{"compound": "PtPdAl2 intermetallic", "space_group": "#225", "method": "EAM (force field)", "elastic constant C11 [GPa]": 39.76, "elastic constant C12 [GPa]": 105.3, "elastic constant C44 [GPa]": 38.11}